Computed values

uptake of one C$_{2}$H$_{5}$NO$_{2}$ molecule by [Zr(OH)$_{4}$(H$_{2}$O)$_{2}$](aq) to produce [Zr(C$_{2}$H$_{4}$NO$_{2}$)(OH)$_{3}$(H$_{2}$O)](aq) with loss of 2 H$_{2}$O, ligand, in any protonation state: acetohydroxamate by r2SCAN-D4/SMD//B3LYP-D4 with 12 explicit outer waters (remark: not checked against measurements, and ωB97M-V/SMD's mean absolute error on binding constants is 1.8 log units) → log10 equilibrium constant (25 °C) 7.8
amorphous InGaZnO_x (In/Ga/Zn molar ratio 2/2/1), In atom (bonded to 5 O and 1 H; to 5 O without the defect; 2.04 Å from the defect) at interstitial H (charge -1; as H on metal; nearest metals In at 1.9 Å, In at 2.0 Å, In at 2.2 Å, Zn at 2.9 Å and Ga at 3.2 Å) by r²SCAN (remark: such values missed their lab check, which had only other elements; a learned potential made the glass; usually not the lowest form at this charge) → ¹¹⁵In C_Q -339 MHz, EFG asymmetry parameter η 0.46
HiPr-amd adsorbed on Ni/Si-terminated NiSi(111), HiPr-amd: N,N'-diisopropylacetamidine by detailed balance with unit sticking on rev-vdW-DF2 (remark: this method missed its lab check on binding energies) → log10(k$_{des}$/s⁻¹) at 200 °C -3.4, log10(k$_{des}$/s⁻¹) at 300 °C 0.8, log10(k$_{des}$/s⁻¹) at 400 °C 3.7
first transition state in the aqueous cleavage of the Si-O bond of Si(OH)2(O⁻)-OSiH3 (a cluster model of SiO2 in an alkali) by acid hydrolysis with H3O⁺, 3 further explicit waters, etchant at 1 mol/L, associative path; at this point: Si-O forms by B3LYP-D4/C-PCM → length of the Si–O bond to the leaving group 1.673 Å, magnitude of the imaginary vibrational frequency 106 cm-1, forming Si–O bond distance 2.219 Å, attack angle relative to the bond to the leaving group 178 degrees
transformation of Ge(OH)$_{3}$(OGe(OH)$_{3}$) into S(O)$_{2}$(OH)(OGe(OH)$_{3}$) by aqueous H$_{2}$SO$_{4}$ with Ge(OH)$_{4}$ as the by-product, un-ionized molecules at 1 M in pure water, without explicit solvation by LC-ωPBE-D3(BJ)/SMD//B3LYP-D4 (remark: checked against only a few measurements) → Gibbs free energy of reaction at 25 °C -1.6 kJ/mol
reaction of HBr with Al(OH)$_{2}$(H$_{2}$O)–NHAl(OH)$_{2}$(H$_{2}$O) (model compound for AlN) that cleaves the Al–N linkage in aqueous solution, etchant conc. 1 M, its parts pre-associated, 3 added explicit waters, alternate to the lowest path located, metal takes up the entering group first by r2SCAN-D4/SMD//B3LYP-D4 (remark: this method missed its lab check; the metal has fewer neighbors than in many solids, so may react far more easily than its film; the metal may hold too few waters; ωB97M-V's barriers on metals are below measured ones; forms with a further bridge, which can be much lower, were left out) → Δ‡G at 25 °C (greatest increase from the reactants or any preceding local minimum) 78.8 kJ/mol
O vacancy in the vicinity of the a-InGaZn$_{4}$O$_{7}$/a-HfO$_{2}$ interface, with the Fermi level at the a-InGaZn$_{4}$O$_{7}$ VBM and O$_{2}$ molecules as reference state, 2.0 Å into a-InGaZn$_{4}$O$_{7}$ from interface 2, bonds to 1 gallium, 1 indium and 2 zinc by HISS (remark: one site in one model; includes a wider rearrangement of the stack; not checked against measurements) → defect formation energy in charge state 0 4.15 eV
low-density amorphous InGaZnO$_{4}$ (5.24 g/cm³), In atom (neighbours O at 2.16, 2.21, 2.30, 2.30 and 2.46 Å; nearest metal Zn at 3.11 Å; 2.21 Å from the defect) with the most spin in its sphere at an O vacancy (charge +1; the missing O was bonded to 1 In and 2 Zn; nearest metals Zn at 2.1 Å, Zn at 2.2 Å, In at 2.2 Å, Zn at 3.5 Å and In at 5.0 Å) by HSE06 on r2SCAN geometries (remark: not checked against measurements; a learned potential made the glass; this method's Ga and In couplings were 30 to 70% too small in two measured radicals; the isotropic part lacks core polarization; this form is never the stable one in HSE06) → A$_{iso}$(¹¹⁵In) 4321 MHz, weakest principal hyperfine coupling to the indium-115 nucleus 4253 MHz, ¹¹⁵In A-tensor principal value (middle by absolute value) 4258 MHz, principal ¹¹⁵In hyperfine coupling constant of greatest magnitude 4453 MHz
LiF(100) facet, reaction Li(acac)* → Li vacancy + Li(acac)(g) at a top Li atom (originally bonded to 5 F), cell area 1.18 nm² by r2SCAN+rVV10 (remark: not checked against measurements) → energy required for desorption of the etch product 2.43 eV
bare W(110), C atom (bonded to O and Mo; one of 3 alike) of intact adsorbed Mo(CO)6, coverage 0.88 per nm² by PBEsol ΔSCF on r2SCAN+rVV10 geometries (remark: not checked against measurements; at best metastable, as a reacted form is lower) → chemical shift ΔE$_{b}$ of the C 1s photoelectron line after adding the work function of the surface without adsorbates, taking C attached to O and Mo in gas-phase Mo hexacarbonyl as zero -2.41 eV
Rh adatom on a free-standing GaS monolayer containing a single top-layer S vacancy by RPBE on r2SCAN+rVV10 geometries (remark: not checked against measurements; leaving the opening costs more) → barrier to cross the sheet from its most stable binding site 3.72 eV
dissociation of adsorbed SiH$_{2}$Cl into adsorbed SiHCl and an adsorbed H atom on Si-terminated IrSi(011) (axes b < a < c) by RPBE//rev-vdW-DF2 → barrier height from the adsorbed reactant to the transition state 0.22 eV